DFT results

Compound, System, Method, Remark, Number of broken back bonds per cell
initially unpassivated silver (111) surface with oxygen adsorbed to an areal density of 1.2 atoms/nm², 0.86 nm² cell, r2SCAN+rVV10, -, 0
pristine monoclinic ZrO2(-111) slab after swapping 6.8 O atoms per nm² for 2 Br atoms each, 1.33 nm² cell, r2SCAN+rVV10, "a rebuilt layer, which a real surface needn't reach", 3
"initially bare TiN(100), after adsorbing 8.4 S per nm²", 0.71 nm² cell, r2SCAN+rVV10, "a rebuilt layer, which a real surface needn't reach; the slab may be too thin", 12
initially bare Si(111)-(2×2) adatom–rest-atom surface after adsorption of 5.9 HF per nm², 1.53 nm² cell, r2SCAN+rVV10, "a rebuilt layer, which a real surface needn't reach", 9